IGZO (InGaZnO4) in P2/m, Sn_Ga–V_O pair, cation-ordered structure, lowest-energy configuration for each charge state; HSE06 (remark: the pair may not be bound; not checked against measurements); change in formation energy at a hydrostatic volume change of -1.5% (charge +3, Fermi level at the valence band top): 350 meV; change in formation energy at a hydrostatic volume change of +1.5% (charge +3, Fermi level at the valence band top): -366 meV; change in formation energy at -2% biaxial strain in the (001) plane (charge +3, Fermi level at the valence band top): -390 meV; change in formation energy at +2% biaxial strain in the (001) plane (charge +3, Fermi level at the valence band top): 198 meV; change in formation energy at -1% strain under uniaxial stress along [100] (charge +3, Fermi level at the valence band top): -5 meV; change in formation energy at +1% strain under uniaxial stress along [100] (charge +3, Fermi level at the valence band top): 0 meV
alpha-Ti in P63/mmc, vacancy of Ti; PBEsol (remark: this method missed its lab check); change in formation energy at a hydrostatic volume change of -1.5%: -81 meV; change in formation energy at a hydrostatic volume change of +1.5%: 72 meV; change in formation energy at -2% biaxial strain in the (001) plane: -105 meV; change in formation energy at +2% biaxial strain in the (001) plane: 33 meV; change in formation energy at -1% strain under uniaxial stress along [100]: -8 meV; change in formation energy at +1% strain under uniaxial stress along [100]: 13 meV
gold (Au) in Fm-3m, point defect Pt_Au; PBEsol (remark: this method missed its lab check); change in formation energy at a hydrostatic volume change of -1.5%: -37 meV; change in formation energy at a hydrostatic volume change of +1.5%: 37 meV; change in formation energy at -2% biaxial strain in the (111) plane: -26 meV; change in formation energy at +2% biaxial strain in the (111) plane: 41 meV; change in formation energy at -1% strain under uniaxial stress along [100]: 1 meV; change in formation energy at +1% strain under uniaxial stress along [100]: 3 meV
α-quartz silica in P3_221, As_Si–F_i pair, ground-state configuration in each charge state; HSE06 (remark: it may have changed its form; not checked against measurements); change in formation energy at a hydrostatic volume change of -1.5% (charge 0): 85 meV
wurtzite gallium nitride, B_Ga–F_i pair, ground-state configuration in each charge state; HSE06 (remark: not checked against measurements); change in formation energy at a hydrostatic volume change of -1.5% (charge -1, Fermi level at the valence band top): 41 meV; change in formation energy at a hydrostatic volume change of +1.5% (charge -1, Fermi level at the valence band top): -44 meV; change in formation energy at -2% biaxial strain in the (001) plane (charge -1, Fermi level at the valence band top): -567 meV; change in formation energy at +2% biaxial strain in the (001) plane (charge -1, Fermi level at the valence band top): 357 meV; change in formation energy at -1% strain under uniaxial stress along [100] in the most favourable orientation (charge -1, Fermi level at the valence band top): -132 meV; change in formation energy at +1% strain under uniaxial stress along [100] in the most favourable orientation (charge -1, Fermi level at the valence band top): 50 meV
hcp cobalt in P6_3/mmc, point defect Cr_Co; RPBE (remark: this method missed its lab check); change in formation energy at a hydrostatic volume change of -1.5%: 6 meV; change in formation energy at a hydrostatic volume change of +1.5%: -9 meV; change in formation energy at -2% biaxial strain in the (001) plane: 50 meV; change in formation energy at +2% biaxial strain in the (001) plane: -66 meV; change in formation energy at -1% strain under uniaxial stress along [100]: 9 meV; change in formation energy at +1% strain under uniaxial stress along [100]: -7 meV
baddeleyite-type hafnia, C_O–C_O pair, ground-state configuration in each charge state; HSE06 (remark: not checked against measurements); change in formation energy at a hydrostatic volume change of -1.5% (charge +2, Fermi level at the valence band top): 52 meV; change in formation energy at a hydrostatic volume change of +1.5% (charge +2, Fermi level at the valence band top): -89 meV; change in formation energy at -2% biaxial strain in the (001) plane (charge +2, Fermi level at the valence band top): 70 meV; change in formation energy at +2% biaxial strain in the (001) plane (charge +2, Fermi level at the valence band top): -205 meV; change in formation energy at -1% strain under uniaxial stress along [100] (charge +2, Fermi level at the valence band top): 7 meV; change in formation energy at +1% strain under uniaxial stress along [100] (charge +2, Fermi level at the valence band top): -19 meV
4H-silicon carbide, point defect W_i, ground-state configuration in each charge state; HSE06 (remark: not checked against measurements); change in formation energy at a hydrostatic volume change of -1.5% (charge +1, Fermi level at the valence band top): 333 meV; change in formation energy at a hydrostatic volume change of +1.5% (charge +1, Fermi level at the valence band top): -320 meV; change in formation energy at -2% biaxial strain in the (001) plane (charge +1, Fermi level at the valence band top): 1106 meV; change in formation energy at +2% biaxial strain in the (001) plane (charge +1, Fermi level at the valence band top): -890 meV; change in formation energy at -1% strain under uniaxial stress along [100] in the most favourable orientation (charge +1, Fermi level at the valence band top): 267 meV; change in formation energy at +1% strain under uniaxial stress along [100] in the most favourable orientation (charge +1, Fermi level at the valence band top): -164 meV
diamond cubic Si in Fd-3m, Be on Si's site, in its lowest form at each charge; HSE06; change in formation energy at a hydrostatic volume change of -1.5% (charge -2, Fermi level at the valence band top): -73 meV; change in formation energy at a hydrostatic volume change of +1.5% (charge -2, Fermi level at the valence band top): 65 meV; change in formation energy at -2% biaxial strain in the (001) plane in the most favourable orientation (charge -2, Fermi level at the valence band top): -321 meV; change in formation energy at +2% biaxial strain in the (001) plane in the most favourable orientation (charge -2, Fermi level at the valence band top): -236 meV; change in formation energy at -1% strain under uniaxial stress along [110] in the most favourable orientation (charge -2, Fermi level at the valence band top): -176 meV; change in formation energy at +1% strain under uniaxial stress along [110] in the most favourable orientation (charge -2, Fermi level at the valence band top): -54 meV
L12 scandium trialuminide, point defect Cd_Al; PBEsol (remark: not checked against measurements); change in formation energy at a hydrostatic volume change of -1.5%: 44 meV; change in formation energy at a hydrostatic volume change of +1.5%: -42 meV; change in formation energy at -2% biaxial strain in the (001) plane in the most favourable orientation: 83 meV; change in formation energy at +2% biaxial strain in the (001) plane in the most favourable orientation: -103 meV; change in formation energy at -1% strain under uniaxial stress along [100] in the most favourable orientation: 10 meV; change in formation energy at +1% strain under uniaxial stress along [100] in the most favourable orientation: -22 meV
baddeleyite (zirconium dioxide), Mg_Zr–V_O pair, ground-state configuration in each charge state; HSE06 (remark: not checked against measurements); change in formation energy at a hydrostatic volume change of -1.5% (charge -2, Fermi level at the valence band top): 1 meV; change in formation energy at a hydrostatic volume change of +1.5% (charge -2, Fermi level at the valence band top): 16 meV; change in formation energy at -2% biaxial strain in the (001) plane (charge -2, Fermi level at the valence band top): 186 meV; change in formation energy at +2% biaxial strain in the (001) plane (charge -2, Fermi level at the valence band top): -173 meV; change in formation energy at -1% strain under uniaxial stress along [100] (charge -2, Fermi level at the valence band top): 75 meV; change in formation energy at +1% strain under uniaxial stress along [100] (charge -2, Fermi level at the valence band top): -78 meV
Ni in Fm-3m, Mo on Ni's site; RPBE (remark: this method missed its lab check); change in formation energy at a hydrostatic volume change of -1.5%: 75 meV; change in formation energy at a hydrostatic volume change of +1.5%: -70 meV; change in formation energy at -2% biaxial strain in the (111) plane: 150 meV; change in formation energy at +2% biaxial strain in the (111) plane: -124 meV; change in formation energy at -1% strain under uniaxial stress along [100]: 14 meV; change in formation energy at +1% strain under uniaxial stress along [100]: -14 meV
platinum (Pt) in Fm-3m, point defect Sn_Pt; PBEsol (remark: this method missed its lab check); change in formation energy at a hydrostatic volume change of -1.5%: 106 meV; change in formation energy at a hydrostatic volume change of +1.5%: -104 meV; change in formation energy at -2% biaxial strain in the (111) plane: 127 meV; change in formation energy at +2% biaxial strain in the (111) plane: -87 meV; change in formation energy at -1% strain under uniaxial stress along [100]: 12 meV; change in formation energy at +1% strain under uniaxial stress along [100]: -13 meV
β-gallium(III) oxide in C2/m, C_O–V_O pair, ground-state configuration in each charge state; HSE06 (remark: not checked against measurements); change in formation energy at a hydrostatic volume change of -1.5% (charge +2, Fermi level at the valence band top): 123 meV; change in formation energy at a hydrostatic volume change of +1.5% (charge +2, Fermi level at the valence band top): -133 meV; change in formation energy at -2% biaxial strain in the (001) plane (charge +2, Fermi level at the valence band top): 420 meV; change in formation energy at +2% biaxial strain in the (001) plane (charge +2, Fermi level at the valence band top): -297 meV; change in formation energy at -1% strain under uniaxial stress along [100] (charge +2, Fermi level at the valence band top): 73 meV; change in formation energy at +1% strain under uniaxial stress along [100] (charge +2, Fermi level at the valence band top): -71 meV
cubic indium(III) oxide, F_O–F_i pair, ground-state configuration in each charge state; HSE06 (remark: not checked against measurements); change in formation energy at a hydrostatic volume change of -1.5% (charge 0): 122 meV; change in formation energy at a hydrostatic volume change of +1.5% (charge 0): -118 meV; change in formation energy at -2% biaxial strain in the (001) plane in the most favourable orientation (charge 0): 151 meV; change in formation energy at +2% biaxial strain in the (001) plane in the most favourable orientation (charge 0): -193 meV; change in formation energy at -1% strain under uniaxial stress along [110] in the most favourable orientation (charge 0): -3 meV; change in formation energy at +1% strain under uniaxial stress along [110] in the most favourable orientation (charge 0): -59 meV
wurtzite aluminum nitride, point defect S_N, ground-state configuration in each charge state; HSE06 (remark: not checked against measurements); change in formation energy at a hydrostatic volume change of -1.5% (charge 0): 291 meV; change in formation energy at a hydrostatic volume change of +1.5% (charge 0): -286 meV; change in formation energy at -2% biaxial strain in the (001) plane (charge 0): 473 meV; change in formation energy at +2% biaxial strain in the (001) plane (charge 0): -492 meV; change in formation energy at -1% strain under uniaxial stress along [100] in the most favourable orientation (charge 0): 75 meV; change in formation energy at +1% strain under uniaxial stress along [100] in the most favourable orientation (charge 0): -91 meV
cubic yttria in Ia-3, point defect Al_Y, ground-state configuration in each charge state; HSE06 (remark: the supercell may bias an open shell's anisotropy; not checked against measurements); change in formation energy at a hydrostatic volume change of -1.5% (charge +1, Fermi level at the valence band top): -164 meV; change in formation energy at a hydrostatic volume change of +1.5% (charge +1, Fermi level at the valence band top): 150 meV; change in formation energy at -2% biaxial strain in the (001) plane in the most favourable orientation (charge +1, Fermi level at the valence band top): -282 meV; change in formation energy at +2% biaxial strain in the (001) plane in the most favourable orientation (charge +1, Fermi level at the valence band top): 188 meV; change in formation energy at -1% strain under uniaxial stress along [110] in the most favourable orientation (charge +1, Fermi level at the valence band top): -65 meV; change in formation energy at +1% strain under uniaxial stress along [110] in the most favourable orientation (charge +1, Fermi level at the valence band top): 24 meV
wurtzite zinc oxide, N_O–N_O pair, ground-state configuration in each charge state; HSE06 (remark: not checked against measurements); change in formation energy at a hydrostatic volume change of -1.5% (charge +2, Fermi level at the valence band top): 185 meV; change in formation energy at a hydrostatic volume change of +1.5% (charge +2, Fermi level at the valence band top): -200 meV; change in formation energy at -2% biaxial strain in the (001) plane (charge +2, Fermi level at the valence band top): 279 meV; change in formation energy at +2% biaxial strain in the (001) plane (charge +2, Fermi level at the valence band top): -393 meV; change in formation energy at -1% strain under uniaxial stress along [100] in the most favourable orientation (charge +2, Fermi level at the valence band top): 76 meV; change in formation energy at +1% strain under uniaxial stress along [100] in the most favourable orientation (charge +2, Fermi level at the valence band top): -21 meV
hexagonal lanthana, N_O–V_La pair, ground-state configuration in each charge state; HSE06 (remark: the supercell may bias an open shell's anisotropy; not checked against measurements); change in formation energy at a hydrostatic volume change of -1.5% (charge +1, Fermi level at the valence band top): 38 meV; change in formation energy at a hydrostatic volume change of +1.5% (charge +1, Fermi level at the valence band top): -69 meV; change in formation energy at -2% biaxial strain in the (001) plane (charge +1, Fermi level at the valence band top): -210 meV; change in formation energy at +2% biaxial strain in the (001) plane (charge +1, Fermi level at the valence band top): 44 meV; change in formation energy at -1% strain under uniaxial stress along [100] in the most favourable orientation (charge +1, Fermi level at the valence band top): 12 meV; change in formation energy at +1% strain under uniaxial stress along [100] in the most favourable orientation (charge +1, Fermi level at the valence band top): 8 meV
alpha-Al2O3 in R-3c, Fe on Al's site, in its lowest form at each charge; HSE06 (remark: the supercell may bias an open shell's anisotropy; not checked against measurements); change in formation energy at a hydrostatic volume change of -1.5% (charge +1, Fermi level at the valence band top): 13 meV; change in formation energy at a hydrostatic volume change of +1.5% (charge +1, Fermi level at the valence band top): -12 meV; change in formation energy at -2% biaxial strain in the (001) plane (charge +1, Fermi level at the valence band top): 70 meV; change in formation energy at +2% biaxial strain in the (001) plane (charge +1, Fermi level at the valence band top): 131 meV; change in formation energy at -1% strain under uniaxial stress along [100] in the most favourable orientation (charge +1, Fermi level at the valence band top): 2 meV; change in formation energy at +1% strain under uniaxial stress along [100] in the most favourable orientation (charge +1, Fermi level at the valence band top): 17 meV
aluminum (Al) in Fm-3m, point defect Fe_Al; PBEsol (remark: this method missed its lab check); change in formation energy at a hydrostatic volume change of -1.5%: -103 meV; change in formation energy at -2% biaxial strain in the (111) plane: -146 meV; change in formation energy at -1% strain under uniaxial stress along [100]: -17 meV; change in formation energy at +1% strain under uniaxial stress along [100]: 25 meV
ordered Hf0.5Zr0.5O2 in Pc, V_O–V_O pair, ordered alloy, lowest-energy configuration for each charge state; HSE06 (remark: the supercell may bias an open shell's anisotropy; not checked against measurements); change in formation energy at a hydrostatic volume change of -1.5% (charge +1, Fermi level at the valence band top): -70 meV; change in formation energy at a hydrostatic volume change of +1.5% (charge +1, Fermi level at the valence band top): 54 meV; change in formation energy at -2% biaxial strain in the (001) plane (charge +1, Fermi level at the valence band top): -157 meV; change in formation energy at -1% strain under uniaxial stress along [100] (charge +1, Fermi level at the valence band top): -2 meV; change in formation energy at +1% strain under uniaxial stress along [100] (charge +1, Fermi level at the valence band top): -5 meV
carbon (C) in Fd-3m, point defect Au_C, ground-state configuration in each charge state; HSE06 (remark: the spin is unsure); change in formation energy at a hydrostatic volume change of -1.5% (charge -1, Fermi level at the valence band top): 706 meV; change in formation energy at a hydrostatic volume change of +1.5% (charge -1, Fermi level at the valence band top): -688 meV; change in formation energy at -2% biaxial strain in the (001) plane in the most favourable orientation (charge -1, Fermi level at the valence band top): 1355 meV; change in formation energy at +2% biaxial strain in the (001) plane in the most favourable orientation (charge -1, Fermi level at the valence band top): -1996 meV; change in formation energy at -1% strain under uniaxial stress along [110] in the most favourable orientation (charge -1, Fermi level at the valence band top): 289 meV
zinc-blende GaP in F-43m, Ge on P's site, in its lowest form at each charge; HSE06 (remark: not checked against measurements); change in formation energy at a hydrostatic volume change of -1.5% (charge -1, Fermi level at the valence band top): 50 meV; change in formation energy at a hydrostatic volume change of +1.5% (charge -1, Fermi level at the valence band top): -51 meV; change in formation energy at -2% biaxial strain in the (001) plane in the most favourable orientation (charge -1, Fermi level at the valence band top): -6 meV; change in formation energy at +2% biaxial strain in the (001) plane in the most favourable orientation (charge -1, Fermi level at the valence band top): -215 meV; change in formation energy at -1% strain under uniaxial stress along [110] in the most favourable orientation (charge -1, Fermi level at the valence band top): -42 meV; change in formation energy at +1% strain under uniaxial stress along [110] in the most favourable orientation (charge -1, Fermi level at the valence band top): -53 meV
zinc-blende Si0.5Ge0.5, point defect Zr_Si, ordered alloy, lowest-energy configuration for each charge state; HSE06 (remark: not checked against measurements); change in formation energy at a hydrostatic volume change of -1.5% (charge 0): 56 meV; change in formation energy at a hydrostatic volume change of +1.5% (charge 0): -61 meV; change in formation energy at -2% biaxial strain in the (001) plane in the most favourable orientation (charge 0): 56 meV; change in formation energy at +2% biaxial strain in the (001) plane in the most favourable orientation (charge 0): -142 meV; change in formation energy at -1% strain under uniaxial stress along [110] in the most favourable orientation (charge 0): -41 meV; change in formation energy at +1% strain under uniaxial stress along [110] in the most favourable orientation (charge 0): -85 meV
beta-nickel monoaluminide, point defect Mg_Al; PBEsol (remark: not checked against measurements); change in formation energy at a hydrostatic volume change of -1.5%: 51 meV; change in formation energy at a hydrostatic volume change of +1.5%: -51 meV; change in formation energy at -2% biaxial strain in the (001) plane: 46 meV; change in formation energy at +2% biaxial strain in the (001) plane: -46 meV; change in formation energy at -1% strain under uniaxial stress along [100]: 7 meV; change in formation energy at +1% strain under uniaxial stress along [100]: -7 meV
diamond-cubic germanium in Fd-3m, C_Ge–O_i pair, ground-state configuration in each charge state; HSE06; change in formation energy at a hydrostatic volume change of -1.5% (charge 0): -105 meV; change in formation energy at a hydrostatic volume change of +1.5% (charge 0): 100 meV; change in formation energy at -2% biaxial strain in the (001) plane in the most favourable orientation (charge 0): -214 meV; change in formation energy at +2% biaxial strain in the (001) plane in the most favourable orientation (charge 0): 134 meV; change in formation energy at -1% strain under uniaxial stress along [110] in the most favourable orientation (charge 0): -86 meV; change in formation energy at +1% strain under uniaxial stress along [110] in the most favourable orientation (charge 0): -5 meV